DFT results

When the recoil ejection of Hf from the surface of reconstructed clean monoclinic HfO₂(001) after O → 2 F replacement at a density of 2.8 per nm² (kick along the outward normal to the Hf atom, which has 4 Hf-O and 2 Hf-F bonds to the surface and lies 1.21 Å below the highest atom, 1.06 nm² cell at 0 K, one trajectory after a recoil of 17.24 eV, the departing fragment being the kicked atoms with any ligands that hung on them, less any that have broken away) is calculated with r2SCAN molecular dynamics, the force pulling the departing fragment back (at 145.09 fs) is 0.94 eV/Å and the force pulling the departing fragment back (at 188.08 fs) is 5.03 eV/Å.